First-principles data

Formula & Space group & System & observed & Method & Remark & E_form [eV per atom] \\
\hline
WMoSe2Te2 & P3m1 & - & - & r2SCAN meta-GGA & doubtful: it includes the strain energy of another functional's geometry & -0.38 \\
Pb3SiO8 & Cmmm & - & - & RPBE & doubtful: it includes the strain energy of another functional's geometry & -0.94 \\
InGaO3 & R3c & - & - & DFT (PBE) & - & -1.61 \\
W2TiRuO8 & P2/m & - & - & DFT-LDA & doubtful: it includes the strain energy of another functional's geometry & -2.33 \\
anatase-type zirconia & I4_1/amd & - & ZrO2 (phase not stated): formation enthalpy -1098.2 kJ/mol & r2SCAN meta-GGA & doubtful: it includes the strain energy of another functional's geometry & -3.75 \\
SbI2 & - & sheet & - & DFT (PBE) & - & -0.01 \\
In2Ga2AlP5 & C2 & C2 site ordering & - & PET-OMat-S+D3(BJ) (machine-learned potential) & - & -0.34 \\
Nb2VCN2 & P-3m1 & - & - & DFT (PBEsol) & doubtful: it includes the strain energy of another functional's geometry & -0.96 \\
Nb2WCrN2 & P4mm & - & - & r2SCAN meta-GGA & - & -0.84 \\
AgLi7O4 & R-3m & - & - & DFT (PBE) & - & -1.43 \\
Co3Ir & P-6m2 & - & - & DFT (PBEsol) & - & 0.07 \\
MoReTe4 & Cm & - & - & r2SCAN meta-GGA & doubtful: it includes the strain energy of another functional's geometry & -0.08 \\